Simulation summary

Calculations on a missing Al atom in ZrAl (Cmcm) with PBEsol + dilute-defect thermodynamics (remark: not checked against measurements; it's magnetic in only some functionals) yield an effective defect formation energy in the stoichiometric compound at low temperature of 2.19 eV.
Calculations on the reaction Hf(NMe2)4 → Hf(NMe2)3* + NMe2* (Hf(NMe2)4 = tetrakis(dimethylamido)hafnium) at a full inhibitor layer of butylphosphonic acid (bound by BuPO3H2 + OH* → PC4H10O3* + H2O; 5.6 per nm²) on Cu2O(100) slab with 5.6 bridge-bonded OH per nm² (native Cu oxide model) (surface cell area 1.43 nm², p = 10 Pa) with transition-state theory on rev-vdW-DF2//r2SCAN+rVV10 (remark: not checked against measurements; a surface atom is drawn up, over an unknown barrier; an inhibitor lifts off the surface, over an unknown barrier; from a constrained structure, not a true saddle; includes a rearrangement of the surface; its electronic state is in doubt; the final products' energy is unknown; with estimated vibrations) yield a base-10 logarithm of the per-site net rate in s⁻¹ at 150 °C, assuming no competing reactions of -70.4, a base-10 logarithm of the per-site net rate in s⁻¹ at 250 °C, assuming no competing reactions of -57.9 and a base-10 logarithm of the per-site net rate in s⁻¹ at 350 °C, assuming no competing reactions of -49.4.
With LAK on r2SCAN geometries, we obtain for an O atom (bonded to 1 In and 3 Zn; 3.98 Å from the defect) at an O vacancy (charge 0; the missing O was bonded to 2 In and 2 Zn; nearest metals In at 1.4 Å, Zn at 2.1 Å, In at 2.7 Å, Zn at 3.2 Å and Zn at 3.3 Å) in a-In-Zn-O (cation ratio In:Zn = 1:3) (remark: such values missed their lab check; a learned potential made the glass; includes a lasting rearrangement of the glass; the sign means little, as η is near 1) a ¹⁷O quadrupole coupling constant (C_Q) of -1.44 MHz.
Calculations on the reaction Hacac* → acac* + H* on Sc/Si-terminated ScSi(010) (axes c < a < b) (Hacac: acetylacetone (enol), acac: acetylacetonate) with rev-vdW-DF2 (remark: not checked against measurements; the program warned about an electronic state) yield a ΔE_rxn (species adsorbed separately) of -0.75 eV.
Calculations on the gas-phase dissociative ionization e⁻ + GeCl2(OiPr) → GeCl(OiPr) + Cl⁺ + 2 e⁻ with PBE0-D3(BJ)//ωB97X-D3(BJ) (remark: not checked against measurements) yield a thermochemical threshold at 0 K of 14.94 eV.
With transition-state theory on rev-vdW-DF2//r2SCAN+rVV10, we obtain for the reaction [C2H5O]* + MoF6 → F* + [C2H5O]MoF5 at a full inhibitor layer of ethanol (bound by EtOH → C2H5O* + ½ H2; 6.7 per nm²) on pristine TiN(100) (surface cell area 1.78 nm², p = 10 Pa) (remark: not checked against measurements; each molecule is taken to wait as the bound ion; from a constrained structure, not a true saddle; its electronic state is in doubt; the adsorbed precursor is ionized, so this holds only at about one per cell; with estimated vibrations) an Arrhenius Ea of the reaction from the adsorbed state at 400 °C of 1.65 eV and a base-10 logarithm of the unimolecular rate constant from the adsorbed state in s⁻¹ at 400 °C of -1.6.
Calculations on gaseous LaCl2(NCO) (name: dichloro(isocyanato)lanthanum) with ωB97M-V without VV10//ωB97X-D3(BJ) yield a μ_tot of 1.87 D.
Calculations on monoclinic (P21/c) ZrO2 with Sn on 6.25% of the cation sites and uncompensated vacancies on 1.56% of the O sites (stress-free, one quasi-random Zr30Sn2O63 cell) with r2SCAN+rVV10 yield an effective coordination number around Sn of 5.5, an average first-shell bond length of Sn of 2.174 Å, an effective coordination number around Zr of 6.6, an average first-shell bond length of Zr of 2.139 Å, an effective coordination number around O of 3.4 and an average first-shell bond length of O of 2.140 Å.
Calculations on a surface Ru atom (bonded to 2 H and 9 Ru; level with the adsorbate-free surface's top heavy atom; one of 3 alike) beside reacted CF3 (turned into CHF3 (with H from the slab, with no bond to the surface)) on Ru(0001), with a full layer of H in fcc hollows (coverage 0.99 per nm²) with r2SCAN on r2SCAN+rVV10 geometries (remark: other products may be lower) yield an initial-state Bader charge of Ru (no core hole) of 0.13 e and a Bader charge on core-ionised Ru, counting the hole's positive charge of -0.17 e.
With DD-PBE0 on r2SCAN+rVV10 geometries, we obtain for rutile TiO2 with 1 Sn for Ti in 8 formula units ((110) film clamped to the lattice of MoO2, space group Cm) (remark: not checked against measurements) a computed E_gap of 3.55 eV.
With ωB97M-V//r2SCAN+rVV10, we obtain for (allyl)(cyclopentadienyl)palladium adsorbed on hydroxylated α-Al2O3(0001), with 15.3 bridging OH per nm² (adsorbed without dissociation, 0.73/nm²) (remark: not checked against measurements) an E_ads (negative for stable adsorption) of -0.92 eV.
Calculations on an O atom (of a hydroxyl; neighbours In at 2.19 Å (which has 6 O), In at 2.20 Å (6 O), Zn at 2.27 Å (4 O); H at 0.981 Å; 0.98 Å from the defect) at interstitial H (charge +1; as a hydroxyl; nearest metals In at 2.6 Å, In at 2.6 Å, Zn at 2.8 Å, Ga at 3.0 Å and Ga at 3.0 Å) in amorphous InGaZnO4 of low density (5.53 g/cm³) with r2SCAN (remark: such values missed their lab check; a learned potential made the glass) yield a ¹⁷O quadrupole coupling constant (C_Q) of -5.54 MHz and a quadrupole asymmetry parameter η of 0.49.
With HSE06, we obtain for Fe on Al's site in GaAl7N8 (Cm) (an ordered alloy, on the 2a site with 4 N neighbours at a mean 1.90 Å) (remark: less sure for a partly filled d or f shell; the host's gap may be too narrow; this method missed its lab check) a charge-state transition level (+/0) referenced to the VBM of 0.34 eV, a charge-state transition level (+/0) under the CBM of 4.89 eV, a charge-state transition level (0/−) referenced to the VBM of 3.25 eV and a charge-state transition level (0/−) under the CBM of 1.98 eV.
With r2SCAN+rVV10, we obtain for (cyclopentadienyl)tris(dimethylamido)hafnium adsorbed on a full inhibitor layer of benzenethiol (bound by PhSH + NH2* → C6H5S* + NH3; 3.4 per nm²) on a-Si3N4 with 4.3 NH2/nm² and 4.3 NH/nm² (1.16 nm² supercell) (remark: not checked against measurements; one patch of a glass that a learned potential made; the slab has a lower form) a molecular E_ads, negative for exothermic adsorption of -0.73 eV.
With ωB97M-V//r2SCAN+rVV10, we obtain for EtSH adsorbed on fluorinated rutile TiO2(110), with 5.2 terminal F and 5.2 bridging F per nm² (coverage 0.87 per nm², intact) (remark: not checked against measurements; depends on the slab's thickness; the surface is metastable, as it has a lower form) an E_ads (negative for stable adsorption) of -0.25 eV.
Calculations on the aqueous equilibrium [AsCl3(H2O)] + Cl⁻ ⇌ [AsCl4]⁻ + H2O with r2SCAN-D4/SMD//B3LYP-D4 with 12 explicit outer waters (remark: the same calculation in ωB97M-V/SMD missed its lab check; the method's mean absolute error on like measurements is 1.9 log units; a species often fell apart among outer waters) yield a binding constant expressed as log10 K at 25 °C of -2.7.
Calculations on an O vacancy near the interface of amorphous HfO2 on amorphous Al2O3 (5.1 Å into the amorphous Al2O3 from interface 2, at a site bonded to 3 Al) with HSE06 (remark: one site in one model) yield a total spin magnetic moment (q = +2) of 0.00 μ_B and a minimum aluminum–aluminum separation across the vacancy in the +2 charge state of 3.36 Å.
Calculations on initially clean monoclinic HfO2(-111) with 1.5 O per nm² each replaced by 2 F (1.31 nm² surface cell) with r2SCAN+rVV10 yield an E_HOMO of the slab (vs. vacuum level) of -6.96 eV and a LUMO energy of the slab with respect to the vacuum level of -2.47 eV.
With r2SCAN+rVV10 on rev-vdW-DF2 geometries, we obtain for an ordered monolayer of the alkene C6H12 (Si-H* + R-CH=CH2 → Si-CH2CH2R*, R = butyl) on H-passivated Si(100)-2×1 surface with H–Si–Si–H dimers (3.38 × 10¹⁴ molecules/cm², 2 per cell) (remark: not checked against measurements) a reaction energy per molecule relative to the uncoated surface and gas-phase molecules (negative = favorable) of -1.79 eV.
Calculations on the etch reaction 1/2 Sc2O3(s) + 3 Hacac(g) → Sc(acac)3(g) + 1.5 H2O(g) of bulk solid Sc2O3 (Ia-3) with ωB97M-V//r2SCAN+rVV10 (remark: only r2SCAN+rVV10 has a lab check's verdict) yield a ΔE_rxn per atom removed (overall reaction) of -0.27 eV.
Calculations on the gas-phase reaction Mo(CO)5 + C6H5OH → MoH(OC6H5)(CO)5 (second reactant: a molecular model of a phenolic hydroxyl; surface modeled: an oxidised carbon mask, or a resist) with ωB97X-D3(BJ) (remark: the product's new H bridges the metal and a ligand's carbon) yield a ΔSr(T = 298 K, P = 1 bar) of -166.5 J/(mol K) and a ZPE correction to ΔH_rxn of -7.4 kJ/mol.
Calculations on monoclinic (P21/c) ZrO2 with La on 6.25% of the cation sites, Y on 6.25% of the cation sites and compensating vacancies on 3.12% of the O sites (stress-free, one quasi-random Zr28La2Y2O62 cell) with HSE06 (remark: not checked against measurements) yield a computed E_gap (counting any defect levels) of 5.35 eV.
With PBE0-D3(BJ)/SMD//B3LYP-D4, we obtain for Si-Si scission by OH⁻(aq) (Si model cluster: SiH2(SiH3)-SiH3) (associative pathway, 3 additional explicit waters, etchant concentration 1 mol/L) (remark: this method missed its lab check) a largest free energy barrier at 25 °C measured from the reactants or any preceding minimum of 58.5 kJ/mol and a log10 k (Eyring, per bond, k in s⁻¹, 25 °C, 1 M etchant) of 2.5.
With optB88-vdW//rev-vdW-DF2, we obtain for the reaction CH2CHC* → CHCHC* + H* on Co(0001) (remark: not checked against measurements) a ΔE_rxn (species adsorbed separately) of -0.01 eV.